1. LiNbW3S8 in P63/mmc: DFT (r2SCAN) shear modulus 37 GPa, Young's modulus 89 GPa
2. LaTh3Al8 in P6/mmm: DFT (r2SCAN) shear modulus 59 GPa, Young's modulus 144 GPa
3. Ru2HfSi in Fm-3m: r²SCAN+rVV10 shear modulus 126 GPa, Young's modulus 323 GPa
4. Zr4Mn3Fe3Ni2 in P63/mmc: DFT (r2SCAN) shear modulus 71 GPa, Young's modulus 177 GPa
5. CrVO4-type GaPO4 in Cmcm: DFT (r2SCAN) shear modulus 83 GPa, Young's modulus 203 GPa
6. Fe4CoAs3Se in Cm: DFT (r2SCAN) shear modulus 24.7 GPa, Young's modulus 66.9 GPa
7. LiMo2Ga3 in P4132: DFT (r2SCAN) shear modulus 83 GPa, Young's modulus 212 GPa
8. vasilite (Pd16S7): DFT (PBEsol) shear modulus 43 GPa, Young's modulus 117 GPa
9. MnZn5In11AlSn6Sb24 in P1: r²SCAN+rVV10 shear modulus 24 GPa, Young's modulus 62 GPa
10. Pd2SbTe2 in P63/mmc: DFT (r2SCAN) shear modulus 24 GPa, Young's modulus 64 GPa
11. La12Mo11O36 in P-1: r²SCAN+U shear modulus 64 GPa, Young's modulus 168 GPa
12. Ca3SbBO3 in P63/mmc: DFT (r2SCAN) shear modulus 46 GPa, Young's modulus 112 GPa
13. ZnInSbTe in Pmn21: DFT (r2SCAN) shear modulus 23 GPa, Young's modulus 59 GPa
14. PbSiO4 in I41/amd: r²SCAN+rVV10 shear modulus 70 GPa, Young's modulus 184 GPa
15. Ni6CuGe in Fm-3m: DFT (r2SCAN) shear modulus 86 GPa, Young's modulus 228 GPa
16. V3Mn5Si16 in I4/mmm: DFT (r2SCAN) shear modulus 145 GPa, Young's modulus 345 GPa
17. LiCuAl in P-3m1: DFT (r2SCAN) shear modulus 61 GPa, Young's modulus 146 GPa
18. MoNiP8 in P-31c: DFT (r2SCAN) shear modulus 114 GPa, Young's modulus 271 GPa
19. LaZrN2 in R-3m: DFT (r2SCAN) shear modulus 117 GPa, Young's modulus 292 GPa
20. CoMnO2 in Pna21: r²SCAN+U shear modulus 30 GPa, Young's modulus 83 GPa
21. MnGaN2 in Pna21: DFT (r2SCAN) shear modulus 56 GPa, Young's modulus 150 GPa
22. O3-NaTiO2: DFT (LDA) shear modulus 97 GPa, Young's modulus 240 GPa
23. AcRhSi3 in Cmmm: DFT (r2SCAN) shear modulus 51 GPa, Young's modulus 132 GPa
24. beta-MoSi2 in P6222: DFT (r2SCAN) shear modulus 165 GPa, Young's modulus 397 GPa; vs expt.: MoSi2 (I4/mmm): shear modulus = 191 GPa, Young's modulus = 406 GPa (ceramic, 95% dense)
25. BeAl2SiN4 in Pna21: DFT (r2SCAN) shear modulus 151 GPa, Young's modulus 369 GPa
26. KB5C in P4mm: DFT (r2SCAN) shear modulus 133 GPa, Young's modulus 310 GPa
27. 2H-SnS2 in P-3m1: r²SCAN+rVV10 shear modulus 23 GPa, Young's modulus 56 GPa
28. Ge15Si8 in Pm-3n: r²SCAN+rVV10 shear modulus 46 GPa, Young's modulus 113 GPa
29. Rb2Zn2ThSeS4 in C2/m: DFT (r2SCAN) shear modulus 16 GPa, Young's modulus 39 GPa
30. NaNb24C12O8 in P-3m1: DFT (r2SCAN) shear modulus 63 GPa, Young's modulus 157 GPa
31. Ti3O4 in P-1: r²SCAN+U shear modulus 75 GPa, Young's modulus 191 GPa
32. ZrGa2Si in Cmcm: DFT (r2SCAN) shear modulus 40 GPa, Young's modulus 106 GPa